At the DFT (PBEsol) level, S in place of Ni at the NiAl(110) / TaN(0001) (WC-type, Ta-terminated) coincidence interface (1 solute per 1.51 nm², 13:20 surface unit cell match, twist angle 16.1°, TaN strain 1.5% and -0.6%) (remark: the same calculation in r2SCAN missed its lab check; an idealized interface, with no sites tried inside the TaN; the conductor would break within itself first) shows a change in ideal work of separation per segregant atom, Rice-Wang thermodynamic model, segregant on the NiAl fracture surface (negative if embrittling) of -1.06 eV. According to r2SCAN+rVV10, HfCl4 adsorbed on a full inhibitor layer of pyridine (bound by pyridine + H* → C5H6N*; 1.4 per nm²) on amorphous TiO$_{2}$ with 4.1 OH per 100 Å² of surface (1.46 nm² surface unit cell) (remark: not checked against measurements; includes a rearrangement of the surface; one patch of a glass that a learned potential made; the reference layer relaxed to a lower form) has a molecular ΔE$_{ads}$ (negative for binding) of -1.64 eV.